In₄NAs₃ [No. 160] (-2.4% biaxial strain parallel to (0001), zero out-of-plane strain) was studied in r²SCAN, where its D(E) averaged from about 0.2 eV below to about 0.2 eV above EF equals 0.084 states/eV per atom, its energy difference ΔE with respect to the unstrained lattice equals 14.00 meV atom⁻¹ and its avg. in-plane stress (+ = tension) equals -3.931 GPa.